Computed values

hexagonal DyCuCd (No. 189) by r2SCAN meta-GGA → unscreened Drude plasma frequency ħω_p 4.29 eV, minimum unscreened plasma energy over polarizations 3.71 eV, lowest plasmon excitation energy 12.13 eV, opaque-surface solar absorptance α_sol 38 %, daylight transmittance of a 10 nm film 26 %, hyperbolic bandwidth 0.00 eV
hexagonal GdZn3As3 (No. 194) by r2SCAN meta-GGA → average gadolinium spin moment with its induced spin polarisation included 7 μB
tetragonal Ti2MnCoPt2Ga2 (No. 115) by r2SCAN meta-GGA → 5d-projected electron count per Pt site in the occupied bands 8.9, centre of gravity of the occupied Pt 5d states with respect to the Fermi energy -4.69 eV, 4s-projected electron count per Ga site in the occupied bands 1.2, centre of gravity of the occupied Ga 4s states with respect to the Fermi energy -7.95 eV, 4p-projected electron count per Ga site in the occupied bands 2.8, centre of gravity of the occupied Ga 4p states with respect to the Fermi energy -4.09 eV
monoclinic PuP2IO8 (No. 12) by r2SCAN meta-GGA → magnitude of the spin contribution to the plutonium magnetic moment in the presence of SOC 3.37 μB, magnitude of the spin contribution to the iodine magnetic moment in the presence of SOC 0.13 μB, total spin magnetic moment with spin-orbit coupling 0.84 μB per formula unit